Computed values

Formula; System; Theory; Remark; Migration barrier of the Bi_Rh–V_Rh complex in the [-101] direction [eV]; Migration barrier of the Bi_Rh–V_Rh complex in the [1-21] direction [eV]
interfacial diffusion of Bi along the Ti-terminated Rh(111)–TiN(111) coincidence boundary; domain-matched at 16:13 surface unit cells, 13.9° twist, TiN carrying strains of -0.4% and -0.4%; GGA-PBEsol; "the same calculation in r2SCAN missed its lab check; an idealized interface"; 2.25; 2.25